Computed values

Calculations on cubic VMo3 in Fm-3m, No. 225 with PET-OMat-S (machine-learned potential) yield a compression modulus of 237 GPa. With MACE-MPA-0+D3(BJ) (machine-learned potential), we obtain for CaMg2Hg3O6 in C2/m a compression modulus of 88 GPa. With HSE03, we obtain for tetragonal CsCuF3 in I4/mcm, No. 140 a compression modulus of 28 GPa. Calculations on monoclinic Sr3Zn3Cd2InGa6 in C2, No. 5 with PET-MAD-S 1.6 (machine-learned potential) yield a compression modulus of 52 GPa. Calculations on monoclinic ordered Ga0.5Al0.25In0.25Te0.125Se0.375S0.5 in Cm, No. 8 with PET-OMat-S+D3(BJ) (machine-learned potential) yield a compression modulus of 32 GPa. With PET-OMAD-S (machine-learned potential), we obtain for monoclinic ordered Mo0.5W0.5Pt in C2/m, No. 12 a compression modulus of 298 GPa. With PET-OMat-S (machine-learned potential), we obtain for monoclinic ordered In0.5Ga0.1Al0.4P0.6Sb0.4 in Cm, No. 8 a compression modulus of 53 GPa. With MACE-MPA-0 (machine-learned potential), we obtain for monoclinic Ta12FeOsRu2 in Cm, No. 8 a compression modulus of 252 GPa. Calculations on trigonal HfZrCN in P3m1, No. 156 with DFT (PBEsol) yield a compression modulus of 256 GPa. With DFT (PBEsol), we obtain for Sr2CuO2ClBr in I4mm a compression modulus of 47 GPa. Calculations on In4GaTe3Se2 in R3m with PET-MAD-S 1.6 (machine-learned potential) yield a compression modulus of 39 GPa. Calculations on CsTlZn2Sb2 in P-3m1 with PET-OMat-S (machine-learned potential) yield a compression modulus of 22 GPa.